Calculated properties

[r²SCAN+rVV10, harmonic] Ta2BSe2 in P-3m1: lowest optical phonon frequency ω_opt(Γ) in r2SCAN (< 0 if imaginary) = 98 cm^-1, max. phonon frequency at q = 0 (r2SCAN, without NAC) = 639 cm^-1, r2SCAN frequency of the softest cell-doubling mode (imaginary shown as negative) = 14 cm^-1, wavenumber of the largest imaginary mode at the r²SCAN level (written as negative, 0 if absent) = 0 cm^-1, r²SCAN maximum phonon frequency ω_max = 656 cm^-1, mean vibrational frequency from the r²SCAN functional = 256 cm^-1
[HSE] TlCaI3 in Pnma: calculated bandgap = 4.13 eV